crystal; space group; case; theory; remark; result
B2H6 adsorbed at the bare (110) facet of NiAl; -; coverage 1.08 per nm², reacted: split into B2H5 (on Al and Ni) and H (on Ni), 2 B-H bonds opened; RPBE; "the same calculation in r2SCAN+rVV10 missed its lab check; other products may be lower"; reactive adsorption energy from the gas (negative if exothermic) -0.54 eV
am-SiO2 with a surface F concentration of 4.1 at./nm²; -; "Hf atom (in C4H12HfO4; bonded to 4 O, and to O of the surface) of reacted Hf(OMe)4 (split into C3H9HfO3 (on O) and CH3O (on Si)), coverage 0.69 per nm²"; r2SCAN+rVV10; "one small patch, and a learned potential made the glass; the surface is metastable, as it has a lower form; other products may be lower"; "shortest bond length Hf-O 1.90 Å; longest bond length Hf-O 2.61 Å; bond length Hf-O (to the surface) 2.00 Å; height above the adsorbate-free surface's top heavy atom 0.2 Å"
vacuum-separated HfO2 (001) slab containing 6 cation planes and constructed from the non-centrosymmetric orthorhombic structure (space group Pca2_1); -; polar axis c, with 4 H2O taken up on each face and 1 × (H⁺ taken off on the positive face and H⁺ added on the negative face) per 26 Å² cell; HSE06 on r2SCAN+rVV10 geometries; "not checked against measurements; rough, as the bare film leaves this phase"; energy change from the bare film (per cell, taking up H2O, negative if favorable) -6.901 eV
amorphous InGaZnO_x (In/Ga/Zn molar ratio 1/1/2); -; "Ga atom (bonded to 4 O; 3.17 Å from the defect) at an O vacancy holding one H (charge +1; as H on metal; the missing O was bonded to 2 Ga and 1 Zn; nearest metals Ga at 1.8 Å, Ga at 2.1 Å, Ga at 3.2 Å, Zn at 3.4 Å and Zn at 3.4 Å)"; DFT-r2SCAN; "such values missed their lab check; a learned potential made the glass; includes a lasting rearrangement of the glass"; "quadrupole coupling C_Q of ⁷¹Ga 13.8 MHz; field-gradient asymmetry η 0.61"
clean Ru(0001) surface; -; "HfI4 adsorbed on a full inhibitor layer of butylphosphonic acid (bound by BuPO3H2 → PC4H10O3* + ½ H2; 5.7 per nm²), 1.57 nm² cell"; transition-state theory on rev-vdW-DF2//r2SCAN+rVV10; "not checked against measurements; the reference layer relaxed to a lower form; with estimated vibrations"; "Arrhenius activation energy of molecular desorption (250 °C) 0.49 eV; log10 of the rate constant of molecular desorption in s⁻¹ (150 °C) 11.9; log10 of the rate constant of molecular desorption in s⁻¹ (250 °C) 13.0"
non-crystalline InGaZnO4; -; "Ga atom (bonded to 4 O; 3.40 Å from the defect) at interstitial H (charge -1; as H on metal; nearest metals In at 1.9 Å, In at 2.2 Å, Ga at 2.6 Å, Ga at 2.6 Å and Zn at 2.8 Å)"; DFT-r2SCAN; "such values missed their lab check; a learned potential made the glass; usually not the lowest form at this charge; the sign means little, as η is near 1"; "quadrupole coupling C_Q of ⁷¹Ga -20.3 MHz; field-gradient asymmetry η 0.93"
reaction Ti(cyclo[CCHCHCHCH])(N(CH3)2)3* → Ti(N(CH3)2)3* + cyclo[CCHCHCHCH]* on Si-terminated C49-TiSi2(021) (axes a < c < b); -; -; RPBE//rev-vdW-DF2; this method puts whole depositions too far uphill; reaction energy (each species adsorbed separately) -0.02 eV
gas-phase reaction HfCl4(OMe2) → HfCl4 + Me2O; -; -; ωB97M(2)//PBE0-D3(BJ); not checked against measurements; bond dissociation enthalpy at 298 K 76.2 kJ/mol
wz-AlN; -; (0001) film at -1% biaxial strain, single domain; DFT (LDA); not checked against measurements; "elastic constant C11 415 GPa; elastic constant C12 159 GPa; elastic constant C13 114 GPa; elastic constant C33 401 GPa; elastic constant C44 111 GPa"
surface reaction Ti(NH3)I_ads → TiI_ads + NH3_ads at the N/Ti-terminated (100) surface of TiN; -; -; rev-vdW-DF2; this method missed its lab check; activation barrier from the adsorbed reactant 0.54 eV
gaseous ZnH(hmds); -; name: (bis(trimethylsilyl)amido)hydridozinc; r2SCAN-D4//ωB97X-D3(BJ); "not checked against measurements; the ion is at best metastable"; "adiabatic electron affinity 0.07 eV; anion vertical detachment energy 1.25 eV"
bixbyite indium oxide; Ia-3, No. 206; vanadium at the In position, C2-symmetric In site, charge +2, no free-carrier scattering, 1e20 defects/cm³; PBEsol (partly with r2SCAN force constants) + T-matrix and Boltzmann transport; the same calculation in r2SCAN missed its lab check on dopants that give free carriers; lattice thermal conductivity at 300 K (with only the defect's mass change) 12.4 W/(m K)